- otherwise Cl-passivated Si(001)-2×1 surface, reaction SiHCl3(g) → SiHCl2* + Cl* (dissociative adsorption) at the two atoms of one dimer (bare Si and bare Si), 2.36 nm² simulation cell: HSE06-D3(BJ)//r2SCAN+rVV10 with a ωB97M-V cluster correction (remark: not checked against measurements) adsorption energy before reaction (negative if bound) -0.76 eV, reaction energy (from the separated reactants to the product) -2.24 eV
- α-cristobalite SiO2(101) surface with a single-silanol density of 4.9 nm⁻², reaction O-ZrCl3* + NH3 → O-ZrCl2(NH2)* + HCl (co-reactant's ligand exchange; following O-H* + ZrCl4 → O-ZrCl3* + HCl; the grafted Zr is bonded to one O and one OH of the surface), 1.63 nm² simulation cell: rev-vdW-DF2//r2SCAN+rVV10 (remark: not checked against measurements) adsorption energy before reaction (negative if bound) -1.12 eV, reaction energy (from the separated reactants to the separated products) 0.90 eV, reaction energy (from the separated reactants to the separated products, at the best site found) 0.82 eV, reaction energy (from the separated reactants to the adsorbed products, before desorption) 0.62 eV, desorption energy of the gaseous product 0.28 eV